First-principles data

GGA-PBE gives a free-standing 2D crystal of zirconium disulphide (uniaxially strained by -1.5% along a shortest lattice vector) an ionization energy of 6.36 eV.
GGA-PBE gives a free-standing 2D crystal of PtZrS4 (in-plane uniaxial ε = -2%, ⊥ shortest lattice translation) an ionization energy of 5.96 eV.
GGA-PBE predicts that a sheet of SnO2 (-1% uniaxial strain in its plane, at right angles to a shortest lattice vector) has an ionization energy of 8.38 eV.
r2SCAN+SOC predicts that a free-standing 2D crystal of dicopper sulfate has an ionization energy of 5.43 eV.